Computed values

GW (G0W0 from PBE) predicts that 4H-SiC (at 12 GPa, started as P63mc (form 1)) has a calculated lowest direct bandgap of 4.381 eV. In the lab, SiC (3C, F-43m) at ambient pressure shows a smallest direct gap of 6.0 eV (298 K).